According to PBEsol ΔSCF on r²SCAN+rVV10 geometries, an F atom (in F5W; bonded to W, and to Co of the surface; F-W 1.95 Å, F-surface Co 2.14 Å; one of 2 alike) of the adsorbed product of the step WF6 → WF5* + F* on bare (0001)-oriented cobalt surface (coverage 1.19 per nm²) (remark: its lab check passed, but had no case like this; the product may have lower forms) has a F 1s binding energy (referenced to the Fermi level, calibrated to one measured line) of 684.43 eV.
At the HSE06 ΔSCF on r²SCAN+rVV10 geometries level, an F atom (bonded to P of the surface) of reacted ClF3 (split into Cl (on In and P), 2 × F (on In) and F (on P)) on clean InP(110) surface (coverage 0.68 per nm²) (remark: its lab check passed, but had no case like this; other products may be lower) shows a F 1s BE (vs. E_vac of the adsorbate-free surface, one-point calibration to experiment) of 691.14 eV.
At the PBEsol ΔSCF on HSE06 geometries level, an added F atom (bonded to 1 Ge at 1.75 Å; 0.3 Å into the Ge from the interface) at a Ge dangling bond (backed by three Ge) with added F (charge 0; 0.7 Å into the Ge from the interface) in a stack of GeO₂/Ge(001) structure after nitridation (remark: atoms' shifts narrowly missed their lab check; one small model of the interface) shows a Ge-VBM-referenced F 1s binding energy Eb with single-line calibration to experiment of 684.33 eV.
At the r²SCAN ΔSCF on r²SCAN+rVV10 geometries level, an F atom (in F2S; bonded to S; F-S 1.62 Å) of reacted SF4 (split into F2S (on Ni) and 2 × F (on Si)) on pristine (010) facet of Pnma NiSi (smallest lattice constant b) (coverage 0.89 per nm²) (remark: its lab check passed, but had no case like this; the thin slab distorts; the surface is metastable, as it has a lower form; other products may be lower) shows a F 1s binding energy (referenced to the Fermi level, calibrated to one measured line) of 685.26 eV.